Calculated properties

K2ScF5 (P4/mmm) by optB88-vdW (remark: doubtful) -> orientationally averaged effective hole mass (harmonic average) 4.138 m0